DFT results

Task: estimate the r2SCAN+rVV10 result for the (10-10) surface of dhcp La (space group P63/mmc).
Answer: surface energy 0.9 J/m²

Q: What does r2SCAN+U+rVV10 give for Bi$_{2}$NiO$_{6}$ (bismuth nickel oxide) (space group #136)?
A: The largest atomic moment is 1.68 μB, the magnetisation is 0.00 T and the lead of parallel spins over the best other order is -13 meV per magnetic atom.

Task: estimate the DFT-r2SCAN result for RuTaO$_{4}$ (ruthenium tantalum oxide) (space group #109).
Answer: density 8.54 g/cm³, energy above competing phases 33 meV/atom, cohesive energy 6.49 eV/atom and states at Fermi level 0.08 per eV per atom

Task: estimate the r2SCAN+rVV10 result for Na2Ca3Al2F14 (space group I213).
Answer: shear modulus 31 GPa and Young's modulus 79 GPa